DFT results

formula & symmetry & case & method & volume [Å³/atom] \\
\hline
Ru2AgGa4 & I4/mmm & - & DFT-r2SCAN & 15.6 \\
Al5P3As2 & R3m & biaxial ε∥ = -2.4%, (0001) plane & DFT-PBEsol & 20.7 \\
RhVO4 (rhodium vanadate) & I4_1md & - & PET-MAD-S 1.6 (machine-learned potential) & 10.1 \\
NiCu5 & P-6m2 & - & r²SCAN+rVV10 & 11.1 \\
CsRbNa2S2 & P4mm & - & MS2 & 29.0 \\
ZrHfS3Te & P3m1 & - & r²SCAN+rVV10 & 24.9 \\
V5Ni & Cmmm & at 4.5 GPa & DFT-r2SCAN & 12.4 \\
BaGaBi & P3m1 & - & DFT-PBEsol & 32.5 \\
MgHg4SSeTe3 & Cm & - & PET-MAD-S 1.6+D3(BJ) (machine-learned potential) & 30.9 \\
LiSe8 & P-1 & - & HSE06+D3(BJ) & 24.0 \\
ZrHfN2 & R-3m & - & DFT-HSE06 & 11.7 \\
Rb2MoF4Br2 & I4/mmm & - & BEEF-vdW & 25.7 \\